Simulation summary

compound & space group & system & theory & tensile surface stress averaged over directions [N/m] \\
\hline
Pd$_{5}$SnSi & No. 123 & (1 0 0)-oriented surface, outermost layer a half-occupied layer of Pd$_{2}$Sn, subsurface Pd$_{3}$Si & r²SCAN & 1.3 \\